Simulation summary

PBE predicts that rutile (TiO2) has a lattice constant a of 4.647 angstrom, a cell length c of 2.968 angstrom, a density ρ of 4.139 g/cm3 and an avg. NN distance r_NN of 1.961 angstrom. When it is measured, a = 4.584, c = 2.953 Å (rutile) and the density is 4.3 g/cm³ (rutile). rSCAN predicts that hexagonal WCrN2 in P-62m has a net magnetic moment μ of 0.47 μB/atom. PET-OMAD-S (machine-learned potential) predicts that cubic CdLi3 in Fm-3m (uniaxially strained by -1.5% along [111]) has an average volume per atom of 17.5 Å³/atom. PBEsol predicts that rhombohedral ordered PbSe0.2Te0.8 in R-3m (uniaxially strained by -1.5% along [11-20]) has an average volume per atom of 32.2 Å³/atom.